DFT results

NaCl-type MgO–BeO superlattice with (001) orientation, 3 and 1 cation planes in turn, stress-free, space group P21, pseudocubic axes a ≤ b / DFT-PBEsol (remark: not checked against measurements; functionals give different space groups) / mean Mg polar displacement ⟨u_a⟩ 0.000 Å / average polar displacement of Mg along b 0.080 Å / average polar displacement of Mg along c 0.000 Å / P_ionic from formal oxidation states 27.4 μC/cm²
vitreous InGaZnO4, one H2 molecule, at one cell's lowest site, centred 2.04 Å from the nearest atom of the undisturbed glass, closest contact H to O 1.99 Å / rev-vdW-DF2 on r2SCAN+rVV10 geometries (remark: not checked against measurements; a learned potential made the glass; bonds of the glass change; for the intact gas, which may also react with the glass) / solution energy E_sol (gas-phase reference, negative = bound) 0.37 eV
hexagonal Ru (ruthenium) (#194), monovacancy (Vac(Ru)), in a larger cell of 250 sites / DFT-PBEsol (remark: the same calculation in r2SCAN missed its lab check on diffusion in compounds, but not in pure metals) / E_form 2.99 eV
aqueous H⁺ dissociation ([In(OH)3(H2O)3] = [In(OH)4]⁻ + 2 H2O + H⁺) / r2SCAN-D4/SMD//B3LYP-D4 with no outer waters and a literature proton hydration energy (remark: the same calculation in ωB97M-V/SMD missed its lab check; the method's mean absolute error on like measurements is 4.0 log units) / pKa value at 25 °C 8.7
AlMe2Cl adsorbate on pristine GaAs(110), coverage 0.74 per nm², intact / ωB97M-V//r2SCAN+rVV10 (remark: the same calculation in r2SCAN+rVV10 missed its lab check) / ΔE_ads relative to ½ [Al(CH3)2Cl]2(g) -0.94 eV
(0001) face of 4H-SiC with one hydrogen atom bonded to every surface silicon atom, etch step (*C)3SiH + HF(g) + HF(g) → (*C)3SiF + HF(g) + H2(g) (HF replacing H, with a second HF as the proton's relay), 0.98 nm² cell / rev-vdW-DF2//r2SCAN+rVV10 (remark: not checked against measurements; on the hexagonally stacked one of this polytype's two terraces) / combined adsorption energy E_ads of both molecules in the pre-reaction complex (negative if favourable) -0.44 eV / net energy change from isolated reactants to isolated products -1.28 eV / final-state energy relative to the separated reactants (products still adsorbed) -1.55 eV / desorption energy E_des of both gas-phase products 0.27 eV
gas-phase reaction Cu(NEt2) → CuH + EtN=CHMe / CCSD(T)//PBE0-D3(BJ) (remark: not checked against measurements) / ΔH‡ (298 K), one step 127.3 kJ mol⁻¹
substitutional Hf on the W site next to Se vacancy in freestanding 2H-WSe2 monolayer / rev-vdW-DF2 (remark: not checked against measurements) / formation energy when neutral (from hcp Hf, bcc W and solid Se) 1.79 eV
non-crystalline Al2O3 with 7.2 surface OH groups per square nanometer, reaction [C4H9O3P]H* + MoOCl4 → [C4H9O3P]MoOCl3* + HCl at a full inhibitor layer of butylphosphonic acid (bound by BuPO3H2 + OH* → PC4H10O3* + H2O; 5.4 per nm²), less one molecule per cell,, 1.11 nm² cell, gas at 10 Pa / transition-state theory on rev-vdW-DF2//r2SCAN+rVV10 (remark: not checked against measurements; one patch of a glass that a learned potential made; the reference layer relaxed to a lower form; the slab has a lower form; with estimated vibrations) / Arrhenius activation energy for reaction from the adsorbed state (400 °C) 1.03 eV / log10 of the rate constant from the adsorbed state in s⁻¹ at 400 °C 4.2 / log10 of the reaction probability per surface collision at 400 °C -7.3
isolated neutral Fe–Pt diatomic system, lowest electronic state found, spin-unrestricted / scalar-relativistic MP2 (remark: unlike r2SCAN's) / difference between the numbers of majority- and minority-spin electrons at 1.3 Å 0.00 / difference between the numbers of majority- and minority-spin electrons at 1.4 Å 0.00 / difference between the numbers of majority- and minority-spin electrons at 1.5 Å 2
the fcc Cu(111) / 6.8 N atoms per nm² / hcp Ru(0001) junction, listed from the bottom up, matched at 13:12 surface cells, strained by up to 1.4%, each crystal's close-packed rows turned from the last one's by 16° / r2SCAN + Landauer transport (remark: this method missed its lab check on sharp joins of pure metals; an idealized interface) / specific resistance 1.13 fΩ m² / average reflection probability R for electrons incident from the lower Cu side 51.9 % / average reflection probability R for electrons incident from the upper Ru side 69.2 % / area-normalised Landauer conductance, G/A 0.5337 ×10¹⁵ S/m²
*HCO → *CH + *O on Al3Ti(110) (Al-terminated) / optB88-vdW//rev-vdW-DF2 (remark: the same calculation in rev-vdW-DF2 missed its lab check) / E_TS − E_IS, with the adsorbed reactant as initial state 0.09 eV
hydroxylated monoclinic HfO2(001), with 7.6 bridging OH per nm², band of the rock of CH3 bonded to Si (mixed with the antisymmetric Si-C stretch of CH3 bonded to Si; the 3rd highest in wavenumber of 3 such; 2 modes per cell) at the reacting site after the step O-H* + SiMe3(NMe2) → O-SiMe3* + HNMe2, 1.1 nm² cell / rev-vdW-DF2 (remark: not checked against measurements; the product may have lower forms) / IR band intensity per simulation cell (electric field along the surface normal) 0.4 km/mol
cubic aluminum antimonide, W at the Al position (W(Al)) / DD-RSH-CAM / nearest-neighbor W-Sb distance (charge state +1) 2.67 Å / displacement of W from the lattice site in charge state +1 0.09 Å / nearest-neighbor W-Sb distance (charge state 0) 2.69 Å / displacement of W from the lattice site in charge state 0 0.08 Å / nearest-neighbor W-Sb distance (charge state -1) 2.70 Å / displacement of W from the lattice site in charge state -1 0.03 Å
amorphous Ga-Zn oxide (Ga:Zn = 1:1), Ga atom (neighbours O at 1.83, 1.86 and 1.92 Å; nearest metal Zn at 2.84 Å; 1.91 Å from the defect) with the most spin in its sphere at an O vacancy holding one H (charge 0; as H on metal; the missing O was bonded to 2 Ga and 1 Zn; nearest metals Zn at 1.8 Å, Ga at 1.9 Å, Ga at 2.1 Å, Zn at 3.4 Å and Ga at 3.5 Å) / LAK on r2SCAN geometries (remark: a learned potential made the glass; this form is never the stable one in HSE06) / s-like net spin within the atom's PAW radius 0.141 electrons / p spin population ρ_p inside the atom's PAW sphere 0.127 electrons / net spin of d character in the atom's projector augmented-wave sphere 0.000 electrons
elementary step H2O* → OH* + H* on the Si termination of tetragonal MoSi2(112) at 14.5 nm⁻² O precoverage, 1.24 nm² cell / harmonic transition-state theory on optB88-vdW//rev-vdW-DF2 (remark: the same calculation in rev-vdW-DF2 missed its lab check on clean surfaces' barriers; the layer has a lower arrangement that the search missed; the barrier may be too high, as the path starts above the reactants' lowest state; the surface itself rearranges; the layer rearranges into a higher form than its reference, and a lower one may exist; may include a further rebuilding of the surface; any barrier to entering the layer is left out) / log₁₀ of the reaction probability per gas-surface collision at 300 °C, without blocking by the layer -4.4